First-principles data

Co4Fe4NiPt (No. 38), (010) surface plane, thickness t = 7.2 Å by BLYP -> work function 3.95 eV
Al5Cu (No. 123) by r²SCAN -> lattice constant a 2.820 Å, lattice constant c 11.33 Å, density 3.655 g/cm³, mean distance to the nearest neighbour 2.701 Å, shortest distance between two atoms 2.589 Å
AlN (P42/mnm), (110) surface, 5.6 Å film by r²SCAN -> ionization energy 6.11 eV; vs measured: AlN (P63mc): ionisation energy 9.5 eV (air-exposed epitaxial film, unchanged after sputter and anneal, synchrotron ARUPS)
CoRuTaZn (No. 216), Fe-on-Ru substitution (FeRu), substituted fraction x = 1/8 by r²SCAN+rVV10 -> density of states within about 0.4 eV of the Fermi level 0.234 states/eV per atom
Pb3TeO4I2 (Amm2) by r²SCAN (remark: doubtful) -> hole mass (harmonic mean over directions) 0.839 m_e
Al2Pd3Y (No. 194), Zn-on-Pd substitution (ZnPd) (4-fold site), substituted fraction x = 1/24 by DFT-LDA (remark: doubtful: it includes the strain energy of another functional's geometry) -> substitution energy 1.38 eV
Li2S3Te (No. 14), (010) surface plane, thickness t = 5.7 Å by HSE -> ionization energy 5.48 eV
Au2InMg3 (No. 123), (101) surface plane, thickness t = 6.3 Å by r²SCAN -> density of states within about 0.2 eV of the Fermi level 0.431 states/eV per atom
FePt4Zn (No. 123), (110) surface plane, thickness t = 5.8 Å by r²SCAN -> work function 5.20 eV
Ag2KP2Rb3 (No. 6) by GGA-PBEsol -> calculated widest gap near the Fermi level 1.105 eV, calculated gap between filled and empty levels 1.105 eV
InScZn (No. 189) by SevenNet-l3i5 (machine-learned potential) -> shear modulus (Hill average) 15.82 GPa, Young's modulus (Hill average) 43.91 GPa, elastic constant C11 95.38 GPa, elastic constant C12 47.54 GPa, elastic constant C13 63.06 GPa, elastic constant C33 64.23 GPa
Bi3AsS3 (P21/m), Sn substituting for As, 1 in 4 by TPSS (remark: doubtful: it includes the strain energy of another functional's geometry) -> substitution energy 1.28 eV
Ni2Sb2Sr (No. 129), neutral Ni vacancy (VNi) (4-fold site), 30-atom cell, chemical potentials of the pure elements by GGA-PBEsol -> formation energy 0.35 eV
BMn2Rh6 (No. 225), (111) surface plane, thickness t = 8.9 Å by r²SCAN+rVV10 -> magnetic moment 1.01 μB per atom
Hf2N4Zr3 (No. 164), (10-10) surface plane, thickness t = 5.6 Å by BEEF-vdW -> density of states within about 0.2 eV of the Fermi level 0.790 states/eV per atom
Ga3InO8Pb2 (No. 166) by GGA-PBEsol -> volume 13.2 Å³ per atom
As2Ga6NP3 (No. 6) by GFN1-xTB (tight binding) -> elastic Debye temperature 339.4 K
BMg3N3 (No. 123) by GGA-PBEsol -> calculated band gap 0.15 eV
AsIn6N4P (No. 156), neutral In vacancy (VIn) (site 3 of 6), 36-atom supercell by r²SCAN (remark: doubtful) -> net spin moment of the cell 0.366 μB, largest spin moment on one atom 0.063 μB
CuRh3Zn2 (No. 65), (010) surface plane, thickness t = 12.6 Å by r²SCAN -> density of states within about 0.2 eV of the Fermi level 1.147 states/eV per atom
Pt2RuSc3 (No. 123), neutral antisite Ru on the Pt sublattice (RuPt), 24-atom supercell by DFT-LDA -> density of states within about 0.4 eV of the Fermi level 0.411 states/eV per atom
Ge3Ni5 (No. 193), Sb-on-Ge substitution (SbGe), substituted fraction x = 1/12 by r²SCAN+SOC (remark: doubtful: it includes the strain energy of another functional's geometry) -> substitution energy 1.00 eV
Ag3TeSe2SF (Cm) by M06-HF -> calculated band gap 6.88 eV
Ge2SiSn (No. 26), (010) surface plane, 14.2 Å film with H-terminated surfaces by HSE -> calculated band gap 0.85 eV
B2Ir2Y (No. 70), (010) surface plane, thickness t = 9.2 Å by r²SCAN -> density of states within about 0.2 eV of the Fermi level 0.396 states/eV per atom
N6PSbZn4 (No. 8) by rev-vdW-DF2 (remark: doubtful: it includes the strain energy of another functional's geometry) -> energy of mixing from Zn2PN3 and Zn2SbN3 in the Cmc21 structure 19.50 meV/atom
ZrTi5C6 (C2/m), (010) surface, 4.6 Å film by HISS -> density of states within about 0.2 eV of the Fermi level 0.368 states/eV per atom
Pb2SeTe (No. 6), Br-on-Te substitution (BrTe) (site 2 of 3), substituted fraction x = 1/6 by r²SCAN -> lattice constant a 6.402 Å, lattice constant b 6.362 Å, lattice constant c 10.05 Å, mean distance from the doped site to its 6 nearest neighbours 3.295 Å, change in volume per atom -1.202 %
Pd5Te (No. 12), (010) surface plane, thickness t = 11.9 Å by r²SCAN -> work function 4.48 eV
Au2GaLaSi (No. 129), (100) surface plane, thickness t = 10.8 Å by HISS (remark: doubtful: it includes the strain energy of another functional's geometry) -> surface energy 1.26 J/m²
Mg3PtAl3Ge2 (P-62m) by GGA-PBEsol -> bulk modulus 85 GPa
MnRu4V5 (No. 123) by r²SCAN+rVV10 (remark: doubtful: it includes the strain energy of another functional's geometry) -> formation energy -0.27 eV per atom